First-principles data

According to HSE06 on r²SCAN geometries, an O atom (bonded to 4 Zn; 3.05 Å from the defect) at an O vacancy holding one H (charge -1; as H on metal; the missing O was bonded to 1 In and 3 Zn; nearest metals Zn at 1.9 Å, Zn at 2.0 Å, Zn at 2.1 Å, In at 2.6 Å and Zn at 3.1 Å) in a-InZnO (In:Zn = 1:5) (remark: such values missed their lab check; a learned potential made the glass; metals trap two of the electrons, and in HSE06 such forms are almost never as stable as charge +1) has a nuclear quadrupole coupling constant C_Q of ¹⁷O of -1.86 MHz.

According to LAK on r²SCAN geometries, an O atom (bonded to 1 In and 4 Zn; 3.10 Å from the defect) at interstitial H (charge +1; as a hydroxyl; nearest metals Zn at 2.4 Å, Zn at 2.4 Å, Zn at 2.5 Å, In at 2.8 Å and Ga at 2.8 Å) in amorphous phase of In-Ga-Zn-O with 1:3:6 cation stoichiometry (remark: such values missed their lab check; a learned potential made the glass; includes a lasting rearrangement of the glass) has a nuclear quadrupole coupling constant C_Q of ¹⁷O of 1.56 MHz.

According to LAK on r²SCAN geometries, an O atom (bonded to 1 In and 2 Ga; 2.50 Å from the defect) at an O vacancy with one H 2.7 Å away (charge -1; as H on metal; the missing O was bonded to 2 In and 1 Ga; the metals nearest to the vacant site are In at 1.5 Å, Ga at 1.7 Å, In at 2.9 Å, Zn at 3.2 Å and In at 3.3 Å) in amorphous In-Ga-Zn oxide (In:Ga:Zn = 3:1:1) (remark: such values missed their lab check; a learned potential made the glass; metals trap two of the electrons, and in HSE06 such forms are almost never as stable as charge +1; includes a lasting rearrangement of the glass) has a nuclear quadrupole coupling constant C_Q of ¹⁷O of 4.31 MHz.

According to r2SCAN, an O atom (bonded to 2 Ga and 1 Zn; to 1 In, 2 Ga and 1 Zn without the defect; 2.57 Å from the defect) at interstitial H (charge -1; as a hydroxyl; nearest metals Zn at 2.4 Å, Ga at 2.4 Å, Ga at 2.5 Å, Ga at 2.7 Å and In at 2.9 Å) in amorphous phase of In-Ga-Zn-O with 3:2:1 cation stoichiometry (remark: such values missed their lab check; a learned potential made the glass; metals trap two of the electrons, and in HSE06 such forms are almost never as stable as charge +1; includes a lasting rearrangement of the glass) has a nuclear quadrupole coupling constant C_Q of ¹⁷O of 4.18 MHz and a quadrupole asymmetry parameter η of 0.41.